When the (100) surface of hafnium germanate (HfGeO<sub>4</sub>) (P-42<sub>1</sub>m) (11.6 Å thick) is calculated with LDA, the ionization potential is 7.61 eV.
When the (110) surface of thallium(I) chloride (TlCl) (Fm-3m) (11.2 Å thick) is calculated with HSE06, the ionization potential is 5.85 eV.
We ran r2SCAN on the (010) surface of double perovskite In<sub>2</sub>MnNiO<sub>6</sub> (5.3 Å thick) and found that its ionization potential is 6.02 eV.
We ran HSE06 on the (11-20) surface of In2Ga2P3As (P3m1) (8.0 Å film) and found that its ionization potential is 5.71 eV.
We ran r2SCAN+SOC on the (010) surface of Lu<sub>2</sub>Pt (Pnma) (4.6 Å thick) and found that its ionization potential is 2.88 eV.
We ran LDA on a freestanding sheet of Sn<sub>2</sub>PtS<sub>6</sub> (C2/m) (layer count 2) and found that its ionization potential is 6.50 eV.
We ran r2SCAN on a freestanding sheet of ordered HfS<sub>0.5</sub>Se<sub>1.5</sub> (P2/m) (1 monolayer) and found that its ionization potential is 5.97 eV.
When the (100) surface of Mg<sub>2</sub>ZnN<sub>2</sub> (C2/m) (13.9 Å thick) is calculated with rev-vdW-DF2, the ionization potential is 4.38 eV.
When substitutional phosphorus on the oxygen site (3-fold site) in a sheet of palladium selenite (PdSeO<sub>3</sub>) (1/18 substitution) is calculated with r2SCAN (remark: doubtful), the ionization potential is 5.23 eV.
When the (100) surface of CdZn<sub>2</sub>SSe<sub>2</sub> (I-4m2) (10.0 Å thick) is calculated with HISS, the ionization potential is 6.54 eV.
When a freestanding sheet of Pt<sub>3</sub>TeS<sub>2</sub>Se<sub>3</sub> (Cm) (layer count 2) is calculated with r2SCAN+D3(BJ) (remark: doubtful), the ionization potential is 4.98 eV.
We ran LDA on the (100) surface of CdHg<sub>2</sub>ZnS<sub>4</sub> (I-42m) (5.7 Å thick) and found that its ionization potential is 6.14 eV.
When the (010) surface of LiMgCl<sub>2</sub>Br (P2<sub>1</sub>/m) (11.3 Å thick) is calculated with r2SCAN, the ionization potential is 7.41 eV.
When the (100) surface of Tl2MnSiSe4 (I-42m) (4.0 Å film) is calculated with HSE06 (remark: not the ground state), the ionization potential is 5.72 eV.
We ran LDA on the neutral chromium vacancy in a sheet of LiCrBr<sub>4</sub> (36-atom simulation cell) and found that its ionization potential is 6.54 eV.
We ran HSE06 on a freestanding sheet of Sb<sub>2</sub>STe<sub>2</sub> (remark: doubtful) and found that its ionization potential is 5.77 eV.
We ran HISS on a (10-10)-oriented slab of Na<sub>3</sub>Sr<sub>3</sub>Sb<sub>2</sub>Bi (approximately 14 Å thick, indexed in the ordered unit cell, with Ca on the outermost Sr sites) and found that its ionization potential is 3.55 eV.
We ran r2SCAN+rVV10 on a freestanding sheet of ZrPt<sub>2</sub>S<sub>2</sub>Se<sub>4</sub> (Cm) (layer count 4) (remark: doubtful) and found that its ionization potential is 5.89 eV.
We ran r2SCAN on the (11-20) surface of BeCd<sub>2</sub>ZnS<sub>4</sub> (R3m) (5.8 Å thick) and found that its ionization potential is 6.28 eV.
When the (110) surface of ordered NaCl<sub>0.8</sub>Br<sub>0.2</sub> (C2/m) (11.4 Å thick) is calculated with v2-sregTM, the ionization potential is 6.50 eV.
When a freestanding sheet of zinc molybdate (ZnMoO<sub>4</sub>) (C2/c) (1 monolayer) is calculated with HISS, the ionization potential is 9.49 eV.
When the (11-20) surface of In4P3Sb (R3m) (8.5 Å film) is calculated with SCAN+rVV10, the ionization potential is 5.18 eV.
When the (100) surface of CuIn2PSe2 (I-4m2) (4.1 Å film) is calculated with LDA, the ionization potential is 4.98 eV.
When a freestanding sheet of GeBiTe<sub>3</sub> (P-31m) (layer count 3) is calculated with HSE06+D3(BJ), the ionization potential is 5.30 eV.